Computed values

compound  symmetry  functional  remark  result
TiO2 (101) [P4_2/mnm] on a trigonal SrSb2O6 (10-11) substrate, lattice match 2  -  r2SCAN+rVV10 with HSE06 band edges  -  valence offset (film less substrate) 1.34 eV; conduction offset (film less substrate) -0.144 eV
bcc Li (110) grown on η′-Cu6Sn5 (100)  -  r2SCAN+rVV10  -  work of separation 1.88 J/m²; shortest distance across 2.55 Å; contact potential -1.39 eV
monoclinic ZnSiO3 (100) grown on rhombohedral ScCl3 (0001)  -  r2SCAN+rVV10  -  work of separation 0.314 J/m²; shortest distance across 2.54 Å; interface dipole 0.859 eV
IrO2 on InGaP2(001)  -  r2SCAN  -  interface energy -1.36 J/m²
trigonal Sb2Te (0001)/antiperovskite Sr3BiN (100) contact, lattice match 2  -  r2SCAN+rVV10 with HSE06 band edges  this method failed a lab check: a barrier's change between two metals on one substrate  electron barrier 0.741 eV
WC-type NbN  -  r2SCAN with HSE06's edges  -  Schottky barrier for electrons against GaN(10−10) by r2SCAN with HSE06's edges 1.15 eV; Schottky barrier for holes against GaN(10−10) by r2SCAN with HSE06's edges 2.05 eV
BaSrPb6  P3m1  r2SCAN  -  formation energy -0.46 eV per atom
tetragonal Ba2SnO4 (001) on a PbFCl-type CaHBr (001) substrate  -  r2SCAN+rVV10 with HSE06 band edges  -  valence offset (film less substrate) 2.18 eV; conduction offset (film less substrate) 1.45 eV